Calculated properties

Formula, Symmetry, Theory, Theoretical band gap E_g [eV]
Mg₂Ag₃PdZn₂, Fmmm, HSE, 0.00